Within DFT (r2SCAN), Dy<sub>3</sub>Ni<sub>3</sub>Cu in Cmcm, #63 is found to have a density of 9.55 g/cm³, an energy above competing phases of 2 meV/atom and a states at Fermi level of 0.61 per eV per atom.
Within r2SCAN+rVV10, Pt<sub>2</sub>CuAl in I4/mmm, #139 is found to have a bulk modulus of 225 GPa.
Within DFT (r2SCAN), the (01-12) surface of Sc2W3O12 in R-3c (remark: may be polar) is found to have a surface energy of 1.46 J/m².
Mg<sub>2</sub>Pt<sub>13</sub>Ag<sub>5</sub> in C2/m, #12 was studied in DFT (r2SCAN), where its volume equals 15.7 Å³ per atom.
Within DFT (r2SCAN), CaTaSiO4N in C2/c is found to have a volume of 12.4 Å³ per atom.
CsTb<sub>3</sub>Ni<sub>8</sub>As<sub>8</sub> in P4/mmm, #123 was studied in DFT (r2SCAN), where its density equals 7.88 g/cm³, its energy above competing phases equals 58 meV/atom and its states at Fermi level equals 0.43 per eV per atom.
Ra<sub>2</sub>InPaO<sub>6</sub> in Fm-3m, #225 was studied in DFT (r2SCAN), where its density equals 8.98 g/cm³, its energy above competing phases equals -93 meV/atom and its cohesive energy equals 5.97 eV/atom.
Li<sub>2</sub>HfCl<sub>6</sub> in P-31m, #162 was studied in HSE06+D3, where its formation energy equals -2.07 eV per atom.
Within DFT (r2SCAN), MgTiVO<sub>4</sub> in P4<sub>1</sub>22, #91 is found to have a largest atomic moment of 1.89 μB, a magnetisation of 0.00 T and a lead of parallel spins over the best other order of -122 meV per magnetic atom.
Within DFT-PBEsol, TaWCN in Pmm2 is found to have a shear modulus of 272 GPa and a Young's modulus of 660 GPa.
Within r2SCAN+rVV10, Rb<sub>2</sub>Ga<sub>7</sub>Te in R-3m, #166 is found to have a volume of 28.9 Å³ per atom.
ScAlF<sub>6</sub> in R-3, #148 was studied in DFT (r2SCAN), where its electronic permittivity by r2SCAN equals 2.07.
Within DFT (r2SCAN), CsLaO2 in R-3m is found to have a formation energy of -2.80 eV per atom.
Within r2SCAN+U, Fe3O2(BO3) in P2/m is found to have a density of 4.75 g/cm³ and an energy above competing phases of -22 meV/atom. As measured, Fe3O2(BO3) (paigeite, Pbam) has a density of 4.7 g/cm³.
Ag2PbSe3 in Cc was studied in DFT (r2SCAN), where its formation energy equals -0.19 eV per atom.
Within DFT (r2SCAN), a (110)-oriented PdSe surface in P4<sub>2</sub>/mmc, #131 is found to have a work function of 5.46 eV.
Within DFT (r2SCAN), NdEuON in P4/mmm is found to have a volume of 16.5 Å³ per atom.
Within HSE06+D3, BaAg<sub>2</sub>Te<sub>2</sub> in Pnma, #62 is found to have a formation energy of -0.94 eV per atom.
Mn4ScN5 in Immm was studied in DFT (r2SCAN), where its volume equals 9.7 Å³ per atom.
Within r2SCANh, Li<sub>12</sub>AuZr<sub>4</sub>Nb<sub>3</sub>Te<sub>8</sub>O<sub>48</sub> in P1, #1 is found to have a volume of 10.9 Å³ per atom.
Within hybrid DFT (HSE06), BiInTeO<sub>6</sub> in P-31c, #163 is found to have a calculated least direct gap of 3.68 eV and a calculated band gap with spin-orbit coupling of 2.93 eV.
Within DFT (r2SCAN), Na<sub>3</sub>GaSiO<sub>5</sub> in Pna2<sub>1</sub>, #33 is found to have a bulk modulus of 60 GPa.
Within DFT (r2SCAN), a (0001)-oriented Zr<sub>15</sub>WO<sub>9</sub>N<sub>16</sub> surface in R3, #146 is found to have a surface energy of 1.50 J/m².
LaInN2 in R-3m was studied in DFT (r2SCAN), where its formation energy equals -0.71 eV per atom.